{"formula": "LaCu3Hf4O12", "sg": "Im-3, No. 204", "xc": "DFT (r2SCAN)", "remark": "the magnetic order is undecided", "largest site-resolved magnetic moment [μ_B]": 0.49, "net magnetization [T]": 0.10, "abs(P(E_F)) [%]": 100, "energy advantage of parallel spin alignment over the best alternative arrangement [meV per magnetic atom]": 1}
{"formula": "Li2V5O13", "sg": "P1, No. 1", "xc": "r2SCAN+U", "remark": "the magnetic order is undecided", "largest site-resolved magnetic moment [μ_B]": 0.71, "net magnetization [T]": 0.04, "energy advantage of parallel spin alignment over the best alternative arrangement [meV per magnetic atom]": 0.0}